Calculated properties

formula  system  theory  remark  electric quadrupole coupling constant C_Q of the O-17 nucleus [MHz]
a-InGaZnO4  O atom (bonded to 1 Ga and 3 Zn; 3.10 Å from the defect) at an O vacancy (charge 0; the missing O was bonded to 2 In, 1 Ga and 1 Zn; nearest metals Ga at 1.4 Å, In at 2.0 Å, Zn at 2.5 Å, In at 2.7 Å and Zn at 3.2 Å)  HSE06 on r2SCAN geometries  such values missed their lab check; a learned potential made the glass  -4.14